| Crystal | System | Method | Remark | Quadrupole coupling eQVzz/h of ²⁷Al [MHz] | Net spin on the atom (in its Voronoi cell) [electrons] |
|---|---|---|---|---|---|
| w-aluminum nitride | vacancy–S defect pair (V_Al–S_N), charge +1, spin 3/2, about Cs symmetry, nucleus: Al with 4 N at 1.87 to 1.88 Å, 1.88 Å from the atom with the most spin, mean of 2 alike | r²SCAN on HSE06 geometries | the ground state is unsure | -2.77 | 0.000 |